First-principles data

| formula | space group | case | method | lowest E<sub>f</sub>(As_Si + Si_As) [eV] |
|---|---|---|---|---|
| Be<sub>2</sub>Si<sub>2</sub>As<sub>3</sub>P | C2 | elements: As and Si | r2SCAN meta-GGA | 2.02 |